crystal & case & method & remark & (+2/+1) charge transition level above the a-InGaZnO$_{4}$ VBM [eV] \\
\hline
C-on-O substitutional defect near the amorphous SiO$_{2}$/amorphous InGaZnO$_{4}$ heterointerface & 2.5 Å from interface 2 on the amorphous InGaZnO$_{4}$ side & r²SCAN & one site in one model; one charge is only metastable; includes a wider rearrangement of the stack; its depth differs with its charge; the same calculation in HSE06 missed its lab check & 2.61 \\